First-principles data

HSE06 run on CsRbLi4AsP (space group Pmm2) finished: atomic volume = 25 Å³ per atom
DD-PBE0 run on MgHgZnCdTe4 (space group Cm), -3% biaxial strain in the (010) plane, other dimensions held finished: calculated energy band gap = 1.5 eV